Calculated properties

Ga2NSb in Pmc21, #26, uniaxial strain ∥ [100]: -1.2%
functional: DFT (r2SCAN)
volume per atom: 18.6 A^3/atom